monoclinic V6C5 (C2/m, No. 12) by r²SCAN → shear modulus 185 GPa, Young's modulus 444 GPa
KSr2PCl2 (P-3m1, No. 164) by r²SCAN → net moment 0.00 μB per atom
rocksalt SrTe by GGA-PBE → volume 37.9 Å³ per atom
Rb2NbHO3 (I4mm) by HSE → calculated band gap 2.74 eV
Cs14Cu11O13 (P1, No. 1) by r²SCAN → volume 26.8 Å³ per atom
TiMnFe (Cmcm, No. 63) by r²SCAN → volume 13.4 Å³ per atom
Ag2Ga3Cl13 (Cm, No. 8), species: Li by r2SCAN+rVV10 → energy given off on taking up solid Li 4.34 eV per Li atom, mass that the first step takes up as Li 0.7 %
LaCuS2 (P21/c, No. 14) by HSE → energy of formation -1.68 eV per atom
KSr2ScSe4 (Cmmm, No. 65) by G0W0 with the Bethe-Salpeter equation (from r2SCAN) → calculated optical gap by G0W0 and the Bethe-Salpeter equation 3.22 eV, energy of the lowest direct exciton by G0W0 and the Bethe-Salpeter equation 3.22 eV, calculated binding energy of the exciton that the optical gap counts 0.27 eV
K3Cu3MnF12 (C2/c, No. 15) by r²SCAN → largest altermagnetic splitting 0.24 eV, mean altermagnetic splitting 0.066 eV, lead of the best altermagnetic order over the best other 10.4 meV per magnetic atom
CaPd3Cu2As3 (Cmcm, No. 63), no spin by r2SCAN+rVV10 → volume 17.1 Å³ per atom
ordered NbI3.5Br0.5 (Cm, No. 8) by r2SCAN+D4 → volume 36.5 Å³ per atom
Pr2Co9B6 (R-3m, No. 166) by GGA-PBE → energy of formation -0.32 eV per atom
ScUO4 (I4/mcm, No. 140) by HSE → calculated least direct gap 3.09 eV
Ra2PbO4 (I4/mmm, No. 139) by r²SCAN → volume 18.7 Å³ per atom
CaHfO3 (Pnma, No. 62) by r2SCAN+rVV10 → density 7.72 g/cm³, energy above competing phases 143 meV/atom, cohesive energy 7.06 eV/atom